| compound | system | method | remark | result |
|---|---|---|---|---|
| native-oxide model for ruthenium consisting of a disordered RuO2 layer on Ru(0001) with 3.8 OH per square nanometre | reaction C6H6N* + H2 → aniline + H* at a full inhibitor layer of aniline (bound by aniline + OH* → C6H6N* + H2O; 3.8 per nm²), 1.57 nm² periodic slab model | r²SCAN+rVV10 | this method missed its lab check on layers' densities and losses; one patch of a glass that a learned potential made | reaction energy to the adsorbed products, relative to the separated reactants -1.25 eV |
| amorphous HfO2 with 6.7 OH nm⁻² after the reaction O-H* + MoOF4 → O-MoOF3* + HF | reaction MoOF3* + H2 → MoHOF2* + HF, surface cell area 1.19 nm², p = 10 Pa | transition-state theory on optB88-vdW//r²SCAN+rVV10 | not checked against measurements; one patch of a glass that a learned potential made; the precursor's own reaction is doubtful; with estimated vibrations | Arrhenius activation energy for desorption of the gaseous product at 250 °C 0.52 eV; log10(k_des/s⁻¹) of the gaseous product at 250 °C 11.2 |
| OH-terminated amorphous SiO2 (4.1 OH nm⁻²) | reaction O-H* + Ru(EtCp)2 → O-Ru(EtCp)* + EtCpH (Ru(EtCp)2 = bis(ethylcyclopentadienyl)ruthenium) at a full inhibitor layer of (dimethylamino)dimethyl(3,3,3-trifluoropropyl)silane (bound by SiMe2(C2H4CF3)(NMe2) + H* → SiC5H10F3* + C2H7N; 2.1 per nm²), less one molecule per cell,, 1.45 nm² periodic slab model | optB88-vdW//r²SCAN+rVV10 | not checked against measurements; one patch of a glass that a learned potential made; the slab has a lower form | reaction energy to the adsorbed products, relative to the separated reactants -0.15 eV; reaction energy including product desorption, relative to the separated reactants 1.37 eV |
| bare W(110) | reaction Mo(MeCp)(CO)2(NO) → O* + C8H7MoNO2* (Mo(MeCp)(CO)2(NO) = dicarbonyl(methylcyclopentadienyl)(nitrosyl)molybdenum) at a full inhibitor layer of aniline (bound by aniline → C6H6N* + ½ H2; 2.7 per nm²), 1.48 nm² cell | optB88-vdW//r²SCAN+rVV10 | not checked against measurements; a product has no bond to the surface, and might desorb | reaction energy to the adsorbed products, relative to the separated reactants -2.64 eV |
| clean TiN(100) | (ethylcyclopentadienyl)(pyrrolyl)ruthenium adsorbed on a full inhibitor layer of butanethiol (bound by BuSH → C4H9S* + ½ H2; 5.6 per nm²), surface cell area 1.78 nm², p = 10 Pa | transition-state theory on optB88-vdW//r²SCAN+rVV10 | not checked against measurements; its electronic state is in doubt; the reference layer relaxed to a lower form; with estimated vibrations | base-10 logarithm of the equilibrium fractional coverage of the intact adsorbate at 250 °C, without reactions -9.1 |
| bare Ru(0001) | reaction Rh(acac)3 → C15H20O6Rh* + H* (by C-H scission; Rh(acac)3 = tris(acetylacetonato)rhodium) at a full inhibitor layer of aniline (bound by aniline → C6H6N* + ½ H2; 1.9 per nm²), less one molecule per cell,, 1.57 nm² cell, gas at 10 Pa | transition-state theory on r²SCAN+rVV10 | not checked against measurements; assumes that the H is carried off; with estimated vibrations | log10 of the site-normalized net reaction rate in s⁻¹ at 150 °C, with competing channels neglected 4.1; log10 of the site-normalized net reaction rate in s⁻¹ at 250 °C, with competing channels neglected 4.1; log10 of the site-normalized net reaction rate in s⁻¹ at 350 °C, with competing channels neglected 4.0 |
| bare Cu(111) | reaction [C4H7O2]* + Hf(NMe2)4 → NMe2* + [C4H7O2]Hf(NMe2)3* (Hf(NMe2)4 = tetrakis(dimethylamido)hafnium) at a full inhibitor layer of butanoic acid (bound by nPrCOOH → C4H7O2* + ½ H2; 6.1 per nm²), less one molecule per cell,, 1.48 nm² cell, gas at 10 Pa | transition-state theory on r²SCAN+rVV10 | not checked against measurements; a product has no bond to the surface, and might desorb; with estimated vibrations | log10 of the site-normalized net reaction rate in s⁻¹ at 150 °C, with competing channels neglected -27.7; log10 of the site-normalized net reaction rate in s⁻¹ at 250 °C, with competing channels neglected -23.4; log10 of the site-normalized net reaction rate in s⁻¹ at 350 °C, with competing channels neglected -20.5 |
| amorphous Si3N4 with 4.3 NH2 and 4.3 NH per nm² | reaction [C5H7O2]* + Ru(C6H6)(chd) → [C5H7O2]Ru(C6H6)* + chd (Ru(C6H6)(chd) = (benzene)(1,3-cyclohexadiene)ruthenium) at a full inhibitor layer of acetylacetone (enol) (bound by Hacac + NH2* → C5H7O2* + NH3; 3.4 per nm²), 1.16 nm² cell, gas at 10 Pa | transition-state theory on optB88-vdW//r²SCAN+rVV10 | not checked against measurements; from a constrained structure, not a true saddle; its edge-sharing tetrahedra may be unusually reactive; one patch of a glass that a learned potential made; the products lie above the transition state; the slab has a lower form; with estimated vibrations | log10 of the reaction probability per surface collision at 250 °C -24.6 |
| Rh (111), bare | reaction Ru(EtCp)2 → C14H17Ru* + H* (by C-H scission; Ru(EtCp)2 = bis(ethylcyclopentadienyl)ruthenium) at a full inhibitor layer of aniline (bound by aniline → C6H6N* + ½ H2; 3.0 per nm²), less one molecule per cell,, surface cell area 0.99 nm², p = 10 Pa | transition-state theory on optB88-vdW//r²SCAN+rVV10 | not checked against measurements; its electronic state is in doubt; r2SCAN+rVV10's magnetism here may be an artefact; with estimated vibrations | Arrhenius activation energy of the reaction from the adsorbed state at 250 °C 0.39 eV; log10 of the surface reaction rate constant relative to the adsorbed state, k in s⁻¹, T = 250 °C 9.2; lg(k_rev/s⁻¹), T = 250 °C 8.4; log10 of the reaction probability per surface collision at 250 °C 0.0 |
| amorphous MoO3 slab with a surface OH density of 4.1 per nm², modeling the native oxide on molybdenum | reaction Ru(tmm)(CO)3 → Ru(tmm)(CO)2* + CO (Ru(tmm)(CO)3 = tricarbonyl(trimethylenemethane)ruthenium) at a full inhibitor layer of (dimethylamino)trimethylsilane (bound by SiMe3(NMe2) + H* → SiC3H9* + C2H7N; 2.7 per nm²), surface cell area 1.46 nm², p = 10 Pa | transition-state theory on rev-vdW-DF2//r²SCAN+rVV10 | not checked against measurements; one patch of a glass that a learned potential made; with estimated vibrations | log10 of the site-normalized net reaction rate in s⁻¹ at 250 °C, with competing channels neglected -16.1; log10 of the site-normalized net reaction rate in s⁻¹ at 350 °C, with competing channels neglected -13.4 |
| OH-terminated amorphous Al2O3 (7.2 OH nm⁻²) | reaction [C6H5N]H* + InCp → [C6H5N]In* + CpH (InCp = (cyclopentadienyl)indium) at a full inhibitor layer of aniline (bound by aniline + OH* → C6H6N* + H2O; 4.5 per nm²), 1.11 nm² periodic slab model | HSE06-D3(BJ)//r²SCAN+rVV10 | not checked against measurements; from a constrained structure, not a true saddle; one patch of a glass that a learned potential made; the slab has a lower form | transition-state energy referenced to the reactants at infinite separation 3.47 eV; ΔE‡ (from the adsorbed state) 3.82 eV |
| rutile SnO2(110) terminated by 4.7 terminal and 4.7 bridging OH groups per nm² | reaction O-[C3H9Si]* + Ru(EtCp)2 → O-Ru(EtCp)* + [C3H9Si]EtCp (Ru(EtCp)2 = bis(ethylcyclopentadienyl)ruthenium) at a full inhibitor layer of (dimethylamino)trimethylsilane (bound by SiMe3(NMe2) + H* → SiC3H9* + C2H7N; 2.3 per nm²), less one molecule per cell,, surface cell area 1.29 nm², p = 10 Pa | transition-state theory on r²SCAN+rVV10 | not checked against measurements; a higher saddle may lie on the way; from a constrained structure, not a true saddle; may be too low, as electrons probably enter the slab's coarsely sampled conduction band; sensitive to the slab's thickness; the true top may be higher; with estimated vibrations | base-10 logarithm of the Arrhenius A factor for reaction from the adsorbed precursor state in s⁻¹ at 250 °C 14.4 |